DFT results

crystal & case & functional & remark & C_Q (e²qQ/h) of ¹¹⁵In [MHz] \\
\hline
amorphous InGaZnO4 & In atom (bonded to 6 O at 2.08 to 2.58 Å), defect-free, quenched sample 3 & HSE06 on r2SCAN geometries & such values missed their lab check, which had only other elements; a learned potential made the glass & 423 \\